First-principles data

TaC in Fm-3m, dissolved Mo, rich limits set by the pure elements or spontaneous vacancies, ignoring other compounds by PBEsol on r2SCAN geometries (remark: not checked against measurements) → equilibrium interstitial diffusion activation energy Q in the Ta-rich limit, measured from its lowest-energy site 10.78 eV, equilibrium interstitial diffusion activation energy Q in the C-rich limit, measured from its lowest-energy site 11.21 eV
CoSi₂ in Fm3̄m, No. 225, dissolved Pt, element-rich limits at μi = μi(pure element) or where a vacancy formation energy reaches zero, other compounds neglected by RPBE on r2SCAN geometries (remark: not checked against measurements) → equilibrium interstitial diffusion activation energy Q in the Co-rich limit, measured from its lowest-energy site 2.74 eV, equilibrium interstitial diffusion activation energy Q in the Si-rich limit, measured from its lowest-energy site 3.53 eV
NiSi in Pnma, No. 62, dissolved Pd, element-rich limits at μi = μi(pure element) or where a vacancy formation energy reaches zero, other compounds neglected by PBEsol on r2SCAN geometries (remark: not checked against measurements) → equilibrium interstitial diffusion activation energy Q in the Ni-rich limit, measured from its lowest-energy site 3.15 eV, equilibrium interstitial diffusion activation energy Q in the Si-rich limit, measured from its lowest-energy site 4.33 eV
Ta in Im-3m, dissolved Ni by PBEsol on r2SCAN geometries (remark: the same calculation in r2SCAN missed its lab check) → equilibrium interstitial diffusion activation energy Q, measured from its lowest-energy site 2.68 eV
Ti in P63/mmc, dissolved Mn by DFT (r2SCAN) (remark: this method missed its lab check) → equilibrium interstitial diffusion activation energy Q, measured from its lowest-energy site 1.82 eV
TaSi₂ in P6₂22, No. 180, dissolved Ni, element-rich limits at μi = μi(pure element) or where a vacancy formation energy reaches zero, other compounds neglected by RPBE on r2SCAN geometries (remark: not checked against measurements) → equilibrium interstitial diffusion activation energy Q in the Ta-rich limit, measured from its lowest-energy site 3.64 eV, equilibrium interstitial diffusion activation energy Q in the Si-rich limit, measured from its lowest-energy site 2.98 eV
NbC in Fm-3m, dissolved Ru, rich limits set by the pure elements or spontaneous vacancies, ignoring other compounds by DFT (r2SCAN) (remark: not checked against measurements; this route is in doubt) → equilibrium interstitial diffusion activation energy Q in the Nb-rich limit, measured from its lowest-energy site 6.85 eV, equilibrium interstitial diffusion activation energy Q in the C-rich limit, measured from its lowest-energy site 6.91 eV
VN in P-6m2, dissolved Cu, rich limits set by the pure elements or spontaneous vacancies, ignoring other compounds by optB86b-vdW on r2SCAN geometries (remark: not checked against measurements) → equilibrium interstitial diffusion activation energy Q in the V-rich limit, measured from its lowest-energy site 6.86 eV, equilibrium interstitial diffusion activation energy Q in the N-rich limit, measured from its lowest-energy site 9.60 eV
TiC in Fm3̄m, No. 225, dissolved Ru, element-rich limits at μi = μi(pure element) or where a vacancy formation energy reaches zero, other compounds neglected by optB86b-vdW on r2SCAN geometries (remark: not checked against measurements) → equilibrium interstitial diffusion activation energy Q in the Ti-rich limit, measured from its lowest-energy site 6.82 eV, equilibrium interstitial diffusion activation energy Q in the C-rich limit, measured from its lowest-energy site 7.69 eV
TiN in Fm3̄m, No. 225, dissolved Si, element-rich limits at μi = μi(pure element) or where a vacancy formation energy reaches zero, other compounds neglected by optB86b-vdW on r2SCAN geometries (remark: not checked against measurements) → equilibrium interstitial diffusion activation energy Q in the Ti-rich limit, measured from its lowest-energy site 7.54 eV, equilibrium interstitial diffusion activation energy Q in the N-rich limit, measured from its lowest-energy site 10.06 eV
ZrC in Fm-3m, dissolved Ru, rich limits set by the pure elements or spontaneous vacancies, ignoring other compounds by DFT (r2SCAN) (remark: not checked against measurements) → equilibrium interstitial diffusion activation energy Q in the Zr-rich limit, measured from its lowest-energy site 4.92 eV, equilibrium interstitial diffusion activation energy Q in the C-rich limit, measured from its lowest-energy site 6.06 eV
TiB₂ in P6/mmm, No. 191, dissolved Si, element-rich limits at μi = μi(pure element) or where a vacancy formation energy reaches zero, other compounds neglected by optB86b-vdW on r2SCAN geometries (remark: not checked against measurements; may not be converged with the cell's size; this route is in doubt) → equilibrium interstitial diffusion activation energy Q in the Ti-rich limit, measured from its lowest-energy site 9.82 eV, equilibrium interstitial diffusion activation energy Q in the B-rich limit, measured from its lowest-energy site 8.48 eV
IrO2 in P42/mnm, dissolved Ru, rich limits set by the pure elements or spontaneous vacancies, ignoring other compounds by PBEsol on r2SCAN geometries (remark: not checked against measurements) → equilibrium interstitial diffusion activation energy Q in the Ir-rich limit, measured from its lowest-energy site 5.85 eV, equilibrium interstitial diffusion activation energy Q in the O-rich limit, measured from its lowest-energy site 8.50 eV
MoN in Pnma, No. 62, dissolved Cu, element-rich limits at μi = μi(pure element) or where a vacancy formation energy reaches zero, other compounds neglected by DFT (r2SCAN) (remark: not checked against measurements; the perfect host can distort, which makes this less sure; this route is in doubt) → equilibrium interstitial diffusion activation energy Q in the Mo-rich limit, measured from its lowest-energy site 6.48 eV, equilibrium interstitial diffusion activation energy Q in the N-rich limit, measured from its lowest-energy site 7.51 eV
Zr in P6₃/mmc, No. 194, dissolved Co by RPBE on r2SCAN geometries (remark: the same calculation in r2SCAN missed its lab check; this route is in doubt) → equilibrium interstitial diffusion activation energy Q, measured from its lowest-energy site 0.35 eV
ZrB₂ in P6/mmm, No. 191, dissolved Cu, element-rich limits at μi = μi(pure element) or where a vacancy formation energy reaches zero, other compounds neglected by optB86b-vdW on r2SCAN geometries (remark: not checked against measurements; may not be converged with the cell's size; this route is in doubt) → equilibrium interstitial diffusion activation energy Q in the Zr-rich limit, measured from its lowest-energy site 8.08 eV, equilibrium interstitial diffusion activation energy Q in the B-rich limit, measured from its lowest-energy site 7.23 eV
TiSi₂ in Fddd, No. 70, dissolved Nb, element-rich limits at μi = μi(pure element) or where a vacancy formation energy reaches zero, other compounds neglected by RPBE on r2SCAN geometries (remark: not checked against measurements; a lower, disordered structure isn't counted; this route is in doubt) → equilibrium interstitial diffusion activation energy Q in the Ti-rich limit, measured from its lowest-energy site 4.16 eV, equilibrium interstitial diffusion activation energy Q in the Si-rich limit, measured from its lowest-energy site 5.71 eV
Ti₅Si₃ in P6₃/mcm, No. 193, dissolved Al, element-rich limits at μi = μi(pure element) or where a vacancy formation energy reaches zero, other compounds neglected by PBEsol on r2SCAN geometries (remark: not checked against measurements) → equilibrium interstitial diffusion activation energy Q in the Ti-rich limit, measured from its lowest-energy site 3.59 eV, equilibrium interstitial diffusion activation energy Q in the Si-rich limit, measured from its lowest-energy site 3.07 eV
Nb₄N₃ in I4/mmm, No. 139, dissolved Al, element-rich limits at μi = μi(pure element) or where a vacancy formation energy reaches zero, other compounds neglected by RPBE on r2SCAN geometries (remark: not checked against measurements) → equilibrium interstitial diffusion activation energy Q in the Nb-rich limit, measured from its lowest-energy site 6.76 eV, equilibrium interstitial diffusion activation energy Q in the N-rich limit, measured from its lowest-energy site 8.13 eV
WC in P6̄m2, No. 187, dissolved Ni, element-rich limits at μi = μi(pure element) or where a vacancy formation energy reaches zero, other compounds neglected by optB86b-vdW on r2SCAN geometries (remark: not checked against measurements) → equilibrium interstitial diffusion activation energy Q in the W-rich limit, measured from its lowest-energy site 5.72 eV, equilibrium interstitial diffusion activation energy Q in the C-rich limit, measured from its lowest-energy site 6.21 eV
Ta₂C in P3̄m1, No. 164, dissolved Ru, element-rich limits at μi = μi(pure element) or where a vacancy formation energy reaches zero, other compounds neglected by PBEsol on r2SCAN geometries (remark: not checked against measurements; a lower, disordered structure isn't counted; this route is in doubt) → equilibrium interstitial diffusion activation energy Q in the Ta-rich limit, measured from its lowest-energy site 7.19 eV, equilibrium interstitial diffusion activation energy Q in the C-rich limit, measured from its lowest-energy site 8.19 eV
Ti₂N in P4₂/mnm, No. 136, dissolved Ta, element-rich limits at μi = μi(pure element) or where a vacancy formation energy reaches zero, other compounds neglected by DFT (r2SCAN) (remark: not checked against measurements) → equilibrium interstitial diffusion activation energy Q in the Ti-rich limit, measured from its lowest-energy site 6.62 eV, equilibrium interstitial diffusion activation energy Q in the N-rich limit, measured from its lowest-energy site 8.82 eV
W2C in P-31m, dissolved Mo, rich limits set by the pure elements or spontaneous vacancies, ignoring other compounds by RPBE on r2SCAN geometries (remark: not checked against measurements) → equilibrium interstitial diffusion activation energy Q in the W-rich limit, measured from its lowest-energy site 6.86 eV, equilibrium interstitial diffusion activation energy Q in the C-rich limit, measured from its lowest-energy site 6.91 eV
HfN in Fm3̄m, No. 225, dissolved Na, element-rich limits at μi = μi(pure element) or where a vacancy formation energy reaches zero, other compounds neglected by DFT (r2SCAN) (remark: not checked against measurements) → equilibrium interstitial diffusion activation energy Q in the Hf-rich limit, measured from its lowest-energy site 10.36 eV, equilibrium interstitial diffusion activation energy Q in the N-rich limit, measured from its lowest-energy site 11.24 eV